Calculations on GaP/Al0.25Ga0.75As0.125P0.875 on GaP(001) with HSE06 + SOC yield an electron barrier from the first layer into the second of -0.144 eV, a hole barrier from the first layer into the second of 0.030 eV, a theoretical first layer's gap of 2.218 eV and a theoretical second layer's gap of 2.104 eV.
Calculations on the Al0.75Ga0.25As0.3125Sb0.6875–indium arsenide heterointerface, coherently strained to (001)-oriented InP with HSE06 + SOC yield an electron barrier from the first layer into the second of -1.140 eV, a hole barrier from the first layer into the second of 0.167 eV, a theoretical first layer's gap of 1.292 eV and a theoretical second layer's gap of 0.319 eV.
With a dielectric-dependent hybrid + SOC, we obtain for the lead zirconate–Ba0.5Sr0.5Zr0.25Sn0.75O3 heterointerface, coherently strained to (001)-oriented Ba0.5Sr0.5Zr0.25Sn0.75O3 (remark: this method failed a lab check: barrier for electrons) an electron barrier from the first layer into the second of 0.099 eV.
Calculations on AlAs0.5Sb0.5/In0.8125Al0.1875As on InP(001) with HSE06 + SOC yield an electron barrier from the first layer into the second of -0.821 eV, a hole barrier from the first layer into the second of 0.006 eV, a theoretical first layer's gap of 1.566 eV and a theoretical second layer's gap of 0.751 eV.
Calculations on the GaP0.125As0.875–Al0.4375In0.5625P heterointerface, coherently strained to (001)-oriented GaAs with HSE06 + SOC yield an electron barrier from the first layer into the second of 0.152 eV, a hole barrier from the first layer into the second of 0.650 eV, a theoretical first layer's gap of 1.401 eV and a theoretical second layer's gap of 2.203 eV.
Calculations on the Al0.9375Ga0.0625As0.875Sb0.125–Al0.1875Ga0.8125As0.75Sb0.25 heterointerface, coherently strained to (001)-oriented GaAs with HSE06 + SOC yield an electron barrier from the first layer into the second of 0.129 eV, a hole barrier from the first layer into the second of -0.563 eV, a theoretical first layer's gap of 1.624 eV and a theoretical second layer's gap of 1.190 eV.
With HSE06 + SOC, we obtain for the Cd0.4375Hg0.5625S–Mg0.5625Zn0.4375Se heterointerface, coherently strained to (110)-oriented InP an electron barrier from the first layer into the second of 1.437 eV, a hole barrier from the first layer into the second of 0.307 eV, a theoretical first layer's gap of 1.044 eV and a theoretical second layer's gap of 2.787 eV.
With HSE06 + SOC, we obtain for the ZnTe0.1875Se0.8125–Cd0.625Zn0.375S heterointerface, coherently strained to (001)-oriented GaAs an electron barrier from the first layer into the second of -0.580 eV, a hole barrier from the first layer into the second of 1.004 eV, a theoretical first layer's gap of 2.006 eV and a theoretical second layer's gap of 2.430 eV.
Calculations on the Al0.375In0.625As–Ga0.0625In0.9375P heterointerface, coherently strained to (001)-oriented Ga0.0625In0.9375P with HSE06 + SOC yield an electron barrier from the first layer into the second of -0.051 eV, a hole barrier from the first layer into the second of 0.305 eV, a theoretical first layer's gap of 1.158 eV and a theoretical second layer's gap of 1.412 eV.
Calculations on the In0.25Al0.5625Ga0.1875N–Ga0.5625Al0.4375N heterointerface, coherently strained to (0001)-oriented GaN with HSE06 + SOC yield an electron barrier from the first layer into the second of 0.589 eV, a theoretical first layer's gap of 3.202 eV and a theoretical second layer's gap of 4.003 eV.
With HSE06 + SOC, we obtain for the aluminum antimonide–Ga0.5625In0.4375Sb heterointerface, coherently strained to (001)-oriented AlSb an electron barrier from the first layer into the second of -0.674 eV, a hole barrier from the first layer into the second of -0.569 eV, a theoretical first layer's gap of 1.543 eV and a theoretical second layer's gap of 0.300 eV.
With a dielectric-dependent hybrid + SOC, we obtain for β-Ga2O3/β-Al0.5In0.5GaO3 on β-Ga2O3(010) an electron barrier from the first layer into the second of -0.108 eV, a theoretical first layer's gap of 5.041 eV and a theoretical second layer's gap of 4.691 eV.
With a dielectric-dependent hybrid + SOC, we obtain for the Sr0.5Ca0.5Zr0.75Ge0.25O3–barium titanate heterointerface, coherently strained to (001)-oriented Sr0.5Ca0.5Zr0.75Ge0.25O3 (remark: this method failed a lab check: barrier for electrons) an electron barrier from the first layer into the second of -2.290 eV.
With HSE06 + SOC, we obtain for the Ga0.125In0.875P–Ga0.3125In0.6875P heterointerface, coherently strained to (001)-oriented Ga0.3125In0.6875P an electron barrier from the first layer into the second of 0.107 eV, a hole barrier from the first layer into the second of 0.059 eV, a theoretical first layer's gap of 1.466 eV and a theoretical second layer's gap of 1.632 eV.
Calculations on the potassium tantalate–PbSn0.25Hf0.75O3 heterointerface, coherently strained to (001)-oriented PbSn0.25Hf0.75O3 with a dielectric-dependent hybrid + SOC (remark: this method failed a lab check: barrier for electrons) yield an electron barrier from the first layer into the second of 0.645 eV.
With HSE06 + SOC, we obtain for the Cd0.6875Hg0.3125S–Zn0.5625Hg0.4375Se heterointerface, coherently strained to (001)-oriented InP an electron barrier from the first layer into the second of 0.031 eV, a hole barrier from the first layer into the second of -0.518 eV, a theoretical first layer's gap of 1.474 eV and a theoretical second layer's gap of 0.986 eV.
With a dielectric-dependent hybrid + SOC, we obtain for the Na0.5K0.5TaO3–PbTi0.5Hf0.5O3 heterointerface, coherently strained to (001)-oriented PbTi0.5Hf0.5O3 (remark: this method failed a lab check: barrier for electrons) an electron barrier from the first layer into the second of 0.402 eV.
With a dielectric-dependent hybrid + SOC, we obtain for the Pb0.5Sr0.5HfO3–strontium hafnate heterointerface, coherently strained to (001)-oriented Pb0.5Sr0.5HfO3 (remark: this method failed a lab check: barrier for electrons) an electron barrier from the first layer into the second of 0.953 eV.
With a dielectric-dependent hybrid + SOC, we obtain for Sr0.5Pb0.5ZrO3/PbHfO3 on Ba0.5Ca0.5SnO3(001) (remark: this method failed a lab check: barrier for electrons) an electron barrier from the first layer into the second of -0.766 eV.
With a dielectric-dependent hybrid + SOC, we obtain for the Na0.5K0.5NbO3–strontium zirconate heterointerface, coherently strained to (001)-oriented BaTiO3 (remark: this method failed a lab check: barrier for electrons) an electron barrier from the first layer into the second of 2.420 eV.
With a dielectric-dependent hybrid + SOC, we obtain for the potassium niobate–KSb0.5Ta0.5O3 heterointerface, coherently strained to (001)-oriented SrTiO3 (remark: this method failed a lab check: barrier for electrons) an electron barrier from the first layer into the second of 1.940 eV.
Calculations on the AlSb0.9375P0.0625–CdSe0.5625S0.4375 heterointerface, coherently strained to (110)-oriented GaSb with HSE06 + SOC (remark: this method failed a lab check: barrier for electrons) yield an electron barrier from the first layer into the second of -1.275 eV.
With HSE06 + SOC, we obtain for the In0.5625Ga0.4375As0.5625P0.4375–gallium arsenide heterointerface, coherently strained to (001)-oriented GaAs an electron barrier from the first layer into the second of 0.191 eV, a hole barrier from the first layer into the second of -0.037 eV, a theoretical first layer's gap of 1.150 eV and a theoretical second layer's gap of 1.304 eV.
Calculations on the indium antimonide–Al0.375In0.625Sb heterointerface, coherently strained to (001)-oriented Al0.375In0.625Sb with HSE06 + SOC yield an electron barrier from the first layer into the second of 0.412 eV, a hole barrier from the first layer into the second of 0.236 eV, a theoretical first layer's gap of 0.111 eV and a theoretical second layer's gap of 0.759 eV.
With HSE06 + SOC, we obtain for the Ge0.875Si0.125–germanium heterointerface, coherently strained to (001)-oriented Ge0.90625Sn0.09375 an electron barrier from the first layer into the second of -0.055 eV, a hole barrier from the first layer into the second of -0.066 eV, a theoretical first layer's gap of 0.627 eV and a theoretical second layer's gap of 0.506 eV.
Calculations on In0.25Al0.0625Ga0.6875Sb/Al0.125Ga0.875Sb on AlAs0.3125Sb0.6875(001) with HSE06 + SOC yield an electron barrier from the first layer into the second of 0.146 eV, a hole barrier from the first layer into the second of 0.112 eV, a theoretical first layer's gap of 0.528 eV and a theoretical second layer's gap of 0.785 eV.
With HSE06 + SOC, we obtain for the Al0.6875In0.3125Sb–MgTe0.6875Se0.3125 heterointerface, coherently strained to (110)-oriented Zn0.5625Cd0.4375Te (remark: this method failed a lab check: barrier for electrons) an electron barrier from the first layer into the second of -0.042 eV.
With a dielectric-dependent hybrid + SOC, we obtain for the sodium tantalate–LaIn0.5Al0.5O3 heterointerface, coherently strained to (001)-oriented GdScO3 (remark: this method failed a lab check: barrier for electrons) an electron barrier from the first layer into the second of 2.171 eV.
Calculations on the AlAs0.0625P0.6875Sb0.25–germanium heterointerface, coherently strained to (110)-oriented GaAs with HSE06 + SOC (remark: this method failed a lab check: barrier for electrons) yield an electron barrier from the first layer into the second of 0.223 eV.
Calculations on La0.5Bi0.5Al0.75In0.25O3/K0.5Ag0.5SbO3 on K0.5Ag0.5SbO3(001) with a dielectric-dependent hybrid + SOC (remark: this method failed a lab check: barrier for electrons) yield an electron barrier from the first layer into the second of -3.109 eV.
Calculations on the calcium titanate–CaTi0.5Zr0.5O3 heterointerface, coherently strained to (001)-oriented CaTi0.5Zr0.5O3 with a dielectric-dependent hybrid + SOC (remark: this method failed a lab check: barrier for electrons) yield an electron barrier from the first layer into the second of 0.647 eV.
Calculations on the Zn0.625Cd0.375Se0.5Te0.5–MgTe0.625S0.375 heterointerface, coherently strained to (001)-oriented GaSb with HSE06 + SOC yield an electron barrier from the first layer into the second of 0.791 eV, a hole barrier from the first layer into the second of 0.461 eV, a theoretical first layer's gap of 1.516 eV and a theoretical second layer's gap of 2.769 eV.